Computed values

Task: estimate the a learned potential, quasi-harmonic to first order, on a structure that the potential relaxed and DFT didn't result for Zr5Si3N (P63/mcm).
Answer: MLIP-predicted c-axis CTE at 300 K 13.5 ppm/°C

Q: What does HSE06 hybrid DFT give for tetragonal ZnLi2GeTe4 (I-4)?
A: The calculated band gap is 1.74 eV.

Task: estimate the r2SCAN meta-GGA result for monoclinic gallium zirconium sulfide GaZr3S3 (P2_1/m).
Answer: magnetization M 0.00 μB per atom

Q: What does r2SCAN meta-GGA give for the (10-15) surface plane of hexagonal zirconium gallium nitride Zr4GaN2 (P6_3/mmc)?
A: The work function Φ is 3.92 eV.

Task: estimate the HSE06 hybrid DFT result for SrAg2GeS4 (I222).
Answer: calculated direct band gap 1.66 eV and bandgap calculated with spin–orbit coupling (SOC) 1.41 eV
In experiments on SrAg2GeS4 (tetragonal), the band gap is 1.73 eV.

Q: What does r2SCAN+rVV10 give for cubic Ta-Al compound Ta3Al (Pm-3n)?
A: The heat of formation is -0.14 eV atom⁻¹.
Experiment gives Ta3Al (phase not stated) a formation enthalpy of -37.2 kJ/mol, or -0.0964 eV/atom (298 K, Knudsen effusion mass spectrometry).

Task: estimate the PBEsol, with HSE06's band energies result for Cd4BeTe5 (I-4) (carriers: electrons).
Answer: mobility of electrons along the most favourable axis, calculated with full matrix elements 1000 cm² V⁻¹ s⁻¹, in-plane (basal) mobility of electrons in a uniaxial crystal 990 cm² V⁻¹ s⁻¹, c-axis electron mobility (tetragonal, trigonal or hexagonal) 1000 cm² V⁻¹ s⁻¹, weighted electron mobility μ(m*_DOS/m_e)^(3/2) 42 cm² V⁻¹ s⁻¹, τ_m (electrons) 74 fs and magnitude of the Seebeck coefficient at an electron concentration of 10¹⁸ cm⁻³ in that model 220 μV K⁻¹

Q: What does DD-r2SCANH with spin-orbit coupling give for cubic silver indium sulfide AgIn5S8 (F-43m)?
A: The excess of the smallest direct bandgap over the fundamental bandgap at the DD-r2SCANH level is 0.05 eV.